When a tantalum–nitrogen defect pair (Ta_Hf–N_O) in polar orthorhombic hafnium oxide (No. 29) (charge 0, at a 4-fold site of O, C1 symmetry, local vibrational mode: the only one) is calculated with r2SCAN meta-GGA (remark: may lie within the host's longitudinal optical band), the mode kinetic energy fraction on the defect N is 0.55, the fractional contribution to the kinetic energy of the mode from one oxygen atom located 2.49 Å from the defect nitrogen is 0.17, the fraction of the mode's kinetic energy on a nearby O atom is 0.07, the fractional contribution to the kinetic energy of the mode from one oxygen atom located 2.51 Å from the defect nitrogen is 0.03 and the fractional contribution to the kinetic energy of the mode from one oxygen atom located 2.61 Å from the defect nitrogen is 0.02.
We ran RPBE//rev-vdW-DF2 on CHOH* on dmbd-precovered Ru(10-15) (1.2 dmbd/nm²) (1.69 nm² cell, dmbd: 2,3-dimethylbutadiene) (remark: the same calculation in rev-vdW-DF2 missed its lab check on clean surfaces; the clean surface's cell may differ in width) and found that its adsorption energy difference from the bare surface (positive if weaker) is -0.06 eV.
When C solute at the Σ5(001) twist GB in bcc W (interstitial dopant, areal concentration 1.0×10¹⁸ m⁻²) is calculated with LAK + Landauer transport (remark: the same calculation in r2SCAN missed its lab check on pure metals' clean boundaries; may not be converged), the increase in resistance-area product over the clean boundary is -0.3 fΩ m², the area-specific resistance is 2.00 fΩ m², the 1 − T̄ (T̄ = mean electron transmission probability) is 61.0 % and the Landauer G/A is 0.3047 ×10¹⁵ S/m².
When the reaction CH3OH* → CH3* + OH* on Ir(111) precovered with 1.9 (MeCp) per nm² (lateral cell area: 1.61 nm²) is calculated with optB88-vdW//rev-vdW-DF2 (remark: the same calculation in rev-vdW-DF2 missed its lab check on clean surfaces' barriers; it binds differently on the clean surface; the clean surface's cell may differ in width), the E_TS(covered) − E_TS(clean), both relative to the gas phase is -0.13 eV.
We ran r2SCAN+rVV10//rev-vdW-DF2 on the reaction Ni(CH2CHCH2)(Cp)* + H* → Ni(CH2CHCH2)* + CpH* on Al-terminated Ni2Al3(10-11) (remark: the same calculation in rev-vdW-DF2 missed its lab check; the path may rise further; only an estimate, as no saddle converged) and found that its reaction barrier referenced to the separately adsorbed reactants is 0.49 eV.
When an O vacancy holding one H in amorphous Ga-Sn-Zn oxide (Ga:Sn:Zn = 1:2:4) (mean over sites) is calculated with HSE06 + transition-state theory with r2SCAN prefactors (remark: a learned potential made the glass; not checked against measurements), the log10(k/s⁻¹) of the lowest-barrier metal-to-metal H hop at 100 °C, q = +1 is -7.5, the log10(k/s⁻¹) of the lowest-barrier metal-to-metal H hop at 250 °C, q = +1 is -1.5 and the log10(k/s⁻¹) of the lowest-barrier metal-to-metal H hop at 400 °C, q = +1 is 1.7.
We ran dielectric-dependent range-separated hybrid r2SCAN on substitutional Ru on the B site (Ru_B) in freestanding monolayer h-BN (remark: such values missed their lab check) and found that its E(1+/0) - E_VBM is 1.68 eV, its ε(+1/0) vs. vacuum is -6.17 eV, its E(0/1-) - E_VBM is 5.26 eV and its ε(0/-1) vs. vacuum is -2.59 eV.
When Hf on Al's site next to interstitial H in α-Al2O3 (R-3c) (net spin 1 μB at charge -1 and 0 μB at charge -2, in a metastable form at charge -1) is calculated with r2SCAN meta-GGA (remark: such energies were too low in their lab check), the vertical electron photoionization energy of the defect in charge state -2 is 2.69 eV and the vertical optical emission energy, defect to valence band, charge -2 before capture is 4.47 eV.
We ran one-shot HSE06 on r2SCAN+rVV10 orbitals and geometries on a free-standing (110) film of 12 cation layers cut from anatase (I41/amd) TiO2 (with 3 H2O taken up on each face per 25 Å² cell) (remark: this method missed its lab check; some molecules are loosely bound and turn easily; sensitive to the arrangement of H; the k-mesh can miss a band edge) and found that its IE from the bulk valence band edge (higher-E_vac face) is 6.88 eV and its ionisation potential from the bulk valence band maximum at the lower-vacuum-level face is 6.82 eV.
When the reaction Si-H + HCl → Si-Cl + H2 of one molecule with one Si-H bond in amorphous Si52N56H16 (a model of Si-rich SiN:H at 13 at.% H concentration) (attacked site SiH_1N_1Si_2, representative 1.49 Å bond, leaving H bound to 1 Si) is calculated with PBE0-D3(BJ) on r2SCAN+rVV10 geometries (remark: not checked against measurements; the glass is a bond-switching model), the ΔE(free molecule + empty glass → pre-reaction complex) is -0.18 eV.
We ran HSE06 hybrid DFT on vanadium substituting for silicon in β-silicon nitride (charge -2, spin 3/2, about Cs symmetry, nucleus: N with 2 Si at 1.66 Å and 1 V at 2.00 Å, 2.0 Å from the atom with the most spin) and found that its PAW-sphere p spin population of the atom is -0.003 electrons.
We ran r2SCAN meta-GGA on an O atom (bonded to 2 In and 1 Zn; 3.46 Å from the defect) at an O vacancy holding two H (charge +2; as one H on metal and a hydroxyl; the missing O was bonded to 1 Ga and 3 Zn; nearest metals Zn at 1.9 Å, Zn at 2.0 Å, Zn at 2.3 Å, Ga at 3.1 Å and Zn at 3.4 Å) in amorphous In-Ga-Zn oxide (In:Ga:Zn = 2:1:3) (remark: such values missed their lab check; a learned potential made the glass) and found that its ¹⁷O quadrupolar coupling constant C_Q is -3.94 MHz and its quadrupolar asymmetry parameter η_Q is 0.23.